First-principles data

| compound | space group | case | theory | remark | result |
|---|---|---|---|---|---|
| one excess Mo atom in amorphous carbon hydrogenated to 36 at.% H | - | in the +1 charge state, mean over the most stable site of each cell | r2SCAN meta-GGA | the glass is a bond-switching model | q$_{Bader}$(Mo) 1.31 e; net magnetic moment (spin) 1 Bohr magnetons |
| clean Mo(110) surface | - | surface Mo atom (bonded to H and 10 Mo, and to Si of the adsorbate; 0.1 Å above the adsorbate-free surface's top heavy atom; one of 6 alike) beside intact adsorbed trisilylamine, adsorbed at an areal density of 0.89/nm² | r²SCAN on r²SCAN+rVV10 geometries | partly dissociated, with a bond stretched by over 18%; at best metastable, as a reacted form is lower | ground-state q$_{Bader}$(Mo) 0.16 e; Bader charge of Mo with the core hole (hole charge included) -0.33 e; spread of initial-state Mo 3d5/2 binding-energy shifts over like sites (maximum minus minimum) 0.21 eV |
| 2H-MoS2 | P63/mmc | C on S's site next to C on S's site, 2H polytype, at the measured lattice, charge 0, atom: Mo with 2 C at 2.02 to 2.03 Å and 4 S at 2.40 Å, 2.0 Å from the defect | r2SCAN meta-GGA | - | Mo Bader charge q (ground state) 1.39 e; change in Mo Bader charge relative to the perfect crystal 0.13 e |
| α-cristobalite SiO$_2$(101) slab with single (Q3) silanols at a coverage of 4.9 nm⁻² | - | Mo atom (in CH3Cl3MoO; bonded to O and 3 Cl, and to 2 O of the surface) of the adsorbed product of the step O-MoCl4* + MeOH → O-MoCl3(OMe)* + HCl (earlier: MoCl5 binds at O-H and loses Cl as HCl), adsorbed at an areal density of 0.61/nm² | r²SCAN on r²SCAN+rVV10 geometries | the product may have lower forms | ground-state q$_{Bader}$(Mo) 2.34 e; Bader charge of Mo with the core hole (hole charge included) 2.06 e; ground-state local spin moment of Mo 0.83 Bohr magnetons; Mo local magnetic moment (spin part, with core hole) 0.72 Bohr magnetons; Bader electrons gained by the adsorbate upon core-hole creation (overestimates the charge transfer) 0.37 |